compound  system  method  remark  result
missing O atom near the interface of amorphous SiO$_2$ with amorphous InGaZnO$_4$  0.7 Å into the a-InGaZnO$_4$ from interface 2  HISS  one site in one model; one charge is only metastable; the glass itself may hold the carrier; the defect moves or rebonds away from this site; a lower structure may be missing; the same calculation in HSE06 missed its lab check  (+2/+1) charge transition level above the a-InGaZnO$_4$ VBM 4.17 eV; (+2/0) charge transition level above the a-InGaZnO$_4$ VBM 3.93 eV
N-decorated O vacancy near the interface of amorphous Al$_2$O$_3$ on amorphous InGaZnO$_4$  0.6 Å into the a-Al$_2$O$_3$ from interface 1  DFT-r2SCAN  one site in one model; a metastable level in HSE06; the passivant doesn't stay bonded at the defect; includes a wider rearrangement of the stack; an unsure charge correction; its depth differs with its charge; the same calculation in HSE06 missed its lab check  (+5/+4) charge transition level above the a-InGaZnO$_4$ VBM 0.86 eV